Compound, Space group, Case, Method, Remark, Result
La2 Nb1 O5, "I4/m, no. 87", "Fe_{Nb} defect, 1 in every 4 substituted", r2SCAN+rVV10, -, net magnetic moment of the simulation cell (spin only) 3 Bohr magnetons; highest spin moment of any atom 2.453 Bohr magnetons
Hg3 Se1 Te2, "P3m1, no. 156", "neutral Hg_{Se} defect (site 2 of 2), periodic cell with 36 atoms", r2SCAN, doubtful, net magnetic moment of the simulation cell (spin only) 0.222 Bohr magnetons; highest spin moment of any atom 0.026 Bohr magnetons
Al4 Ga1 In1 P6, "P3m1, no. 156", "Zn_{In} defect, 1 in every 4 substituted", B3PW91, doubtful, net magnetic moment of the simulation cell (spin only) 0.000 Bohr magnetons; highest spin moment of any atom 0.000 Bohr magnetons
ordered AlAs0.75Sb0.25, "I212121, no. 24", "Sn_{Sb} defect, 1 in every 4 substituted", r2SCAN, doubtful, net magnetic moment of the simulation cell (spin only) 0.185 Bohr magnetons; highest spin moment of any atom 0.037 Bohr magnetons
Mg1 O6 Zn5, "P-4m2, no. 115", "neutral Vac_{Mg} defect, periodic cell with 48 atoms", PBEsol, "doubtful: the moment doesn't fit the electron count, so bands are partly filled on this k-mesh", net magnetic moment of the simulation cell (spin only) 1.551 Bohr magnetons; highest spin moment of any atom 0.280 Bohr magnetons
ordered In0.5Al0.5N, "Cm, no. 8", "neutral Vac_{In} defect (site 3 of 3), periodic cell with 32 atoms", r2SCAN+D4, -, net magnetic moment of the simulation cell (spin only) 3 Bohr magnetons; highest spin moment of any atom 0.648 Bohr magnetons
F5 La1 Mn1, "C2/c, no. 15", "Ca_{La} defect, 1 in every 4 substituted", r2SCAN, not the ground state, net magnetic moment of the simulation cell (spin only) 19 Bohr magnetons; highest spin moment of any atom 4.143 Bohr magnetons
zinc-blende CdS, "F-43m, no. 216", "C_{S} defect, 1 in every 16 substituted", OFR2, -, net magnetic moment of the simulation cell (spin only) 1.999 Bohr magnetons; highest spin moment of any atom 0.674 Bohr magnetons
kieserite-type H2NiSeO5, -, "neutral Vac_{H} defect, periodic cell with 36 atoms", r2SCAN, -, net magnetic moment of the simulation cell (spin only) 7 Bohr magnetons; highest spin moment of any atom 1.692 Bohr magnetons; median optical transition energy E_med 5.179 eV
Cr1 F6 Ni1, "R-3, no. 148", "Cl_{F} defect, 1 in every 24 substituted", r2SCAN, -, net magnetic moment of the simulation cell (spin only) 0.000 Bohr magnetons; highest spin moment of any atom 1.848 Bohr magnetons
ordered Hf0.4Zr0.6S1.4Se0.6, -, "vanadium at the Hf position (next to 2 S and 4 Se) in a sheet, 1 in every 4 substituted", TASK, -, net magnetic moment of the simulation cell (spin only) 1 Bohr magnetons; highest spin moment of any atom 1.434 Bohr magnetons
wolframite-type MgWO4, "P2/c, no. 13", "Ti_{W} defect, 1 in every 8 substituted", PBEsol, -, net magnetic moment of the simulation cell (spin only) 2 Bohr magnetons; highest spin moment of any atom 0.507 Bohr magnetons
Al10 Ge2 O19, "Cmc21, no. 36", "N_{O} defect (site 15 of 15), 1 in every 38 substituted", SCAN+rVV10, -, net magnetic moment of the simulation cell (spin only) 1 Bohr magnetons; highest spin moment of any atom 0.576 Bohr magnetons
YCuF6, R-3, "neutral O interstitial, 32-atom cell", r2SCAN+D3(BJ), -, net magnetic moment of the simulation cell (spin only) 8 Bohr magnetons; highest spin moment of any atom 1.266 Bohr magnetons
ordered Ga1.5Al0.5NP, "Amm2, no. 38", "Pb_{Al} defect, 1 in every 4 substituted", r2SCAN, -, net magnetic moment of the simulation cell (spin only) 0.926 Bohr magnetons; highest spin moment of any atom 0.190 Bohr magnetons
artroeite (H2PbAlO2F3), -, "neutral F_{i} defect, periodic cell with 36 atoms", r2SCAN+rVV10, -, net magnetic moment of the simulation cell (spin only) 1 Bohr magnetons; highest spin moment of any atom 0.185 Bohr magnetons
M'-type GdTaO4, -, "Sc_{Gd} defect, 1 in every 4 substituted", r2SCAN, -, net magnetic moment of the simulation cell (spin only) 21 Bohr magnetons; highest spin moment of any atom 6.749 Bohr magnetons
Ta5Mo4Fe, P4/mmm, "neutral Fe vacancy, 40-atom cell", PBEsol, doubtful, net magnetic moment of the simulation cell (spin only) 0.726 Bohr magnetons
Al2 Co1 S4, "I41/amd, no. 141", "Ge_{Al} defect, 1 in every 8 substituted", PBEsol, not the ground state, net magnetic moment of the simulation cell (spin only) 11 Bohr magnetons; highest spin moment of any atom 2.061 Bohr magnetons
PdRb₂I₆, I4/m, "neutral iodine-on-palladium antisite, supercell of 36 atoms", PBEsol, doubtful, net magnetic moment of the simulation cell (spin only) 0.498 Bohr magnetons; highest spin moment of any atom 0.112 Bohr magnetons
AgCN4H4, P-1, "neutral H vacancy (site 4 of 4), 40-atom cell", TASK, -, net magnetic moment of the simulation cell (spin only) 0.997 Bohr magnetons
C40 MoSi2, -, "Fe_{Mo} defect, 1 in every 9 substituted", PBEsol+SOC, -, net magnetic moment of the simulation cell (spin only) 1.937 Bohr magnetons; highest spin moment of any atom 1.485 Bohr magnetons; maximum absolute local orbital moment 0.004 Bohr magnetons
ordered Sn0.5Si0.5O2, "Cmmm, no. 65", "neutral F_{i} defect, periodic cell with 24 atoms", r2SCAN+D3(BJ), -, net magnetic moment of the simulation cell (spin only) 1 Bohr magnetons; highest spin moment of any atom 0.621 Bohr magnetons
Cl6 In1 Na3, "R3, no. 146", "Mg_{Na} defect (site 3 of 3), 1 in every 9 substituted", SCAN, -, net magnetic moment of the simulation cell (spin only) 1 Bohr magnetons; highest spin moment of any atom 0.403 Bohr magnetons
Al2 Gd2 O7 Sr1, "I4/mmm, no. 139", "neutral Vac_{O} defect (site 1 of 3), periodic cell with 48 atoms", r2SCAN, -, net magnetic moment of the simulation cell (spin only) 56 Bohr magnetons; highest spin moment of any atom 6.919 Bohr magnetons
zinc-blende AlP, "F-43m, no. 216", "Br_{P} defect, 6.25% Br-doped", r2SCAN+D3(BJ), doubtful, net magnetic moment of the simulation cell (spin only) 0.146 Bohr magnetons; highest spin moment of any atom 0.007 Bohr magnetons
As2 Ga2 In5 P5, "Cm, no. 8", "neutral Vac_{As} defect (next to 3 Ga and 1 In), periodic cell with 42 atoms", r2SCAN, doubtful, net magnetic moment of the simulation cell (spin only) 0.333 Bohr magnetons; highest spin moment of any atom 0.045 Bohr magnetons
YMnGeO5, P-1, "neutral Y vacancy, 32-atom cell", r2SCAN+rVV10, -, net magnetic moment of the simulation cell (spin only) 1 Bohr magnetons; highest spin moment of any atom 3.024 Bohr magnetons
monoclinic ZrO2, -, "Ag_{Zr} defect, 1 in every 8 substituted", r2SCAN, -, net magnetic moment of the simulation cell (spin only) 1 Bohr magnetons; highest spin moment of any atom 0.303 Bohr magnetons
Hf2 S4 Se2 Ti1, "P-3m1, no. 164", "Cl_{S} defect (next to 3 Ti), 25% Cl-doped", r2SCAN+D3(BJ), -, net magnetic moment of the simulation cell (spin only) 1 Bohr magnetons; highest spin moment of any atom 0.859 Bohr magnetons
wolframite-type InVO4, P2/c, "Te substituting for In, 1 in 4", r2SCAN, -, net magnetic moment of the simulation cell (spin only) 1 Bohr magnetons; highest spin moment of any atom 0.703 Bohr magnetons
Co1 Mg1 O3, "R-3, no. 148", "N_{O} defect, 1 in every 24 substituted", PBEsol, -, net magnetic moment of the simulation cell (spin only) 7 Bohr magnetons; highest spin moment of any atom 0.742 Bohr magnetons